Simulation summary

compound, system, theory, remark, binding energy (positive if they attract) (C_O(+6) + Sn_Hf(0) → C_O–Sn_Hf(+6)) [eV]
baddeleyite-type HfO2, tin–carbon complex (Sn_Hf–C_O), DFT-HSE06, the host may rearrange around C_O–Sn_Hf(+6); C_O–Sn_Hf(+6) may not be converged; the host may rearrange around C_O(+6); C_O(+6) may not be converged, -0.45